{"formula": "monoclinic HfO₂", "sg": "P2₁/c, #14", "case": "yttrium replacing hafnium neighboring carbon replacing oxygen, charge +2, spin 1/2, on the O site with 3 Hf at a mean 2.08 Å, about C1 symmetry, nucleus: Hf with 6 O at 2.03 to 2.28 Å and 1 C at 2.52 Å, 2.52 Å from the atom with the most spin", "xc": "DD-PBE0 on HSE06 geometries", "remark": "the isotropic part lacks core polarization", "isotropic ¹⁷⁷Hf hyperfine coupling a [MHz]": 62.2, "axial ¹⁷⁷Hf hyperfine coupling b (A∥ = a + 2b) [MHz]": 6.62}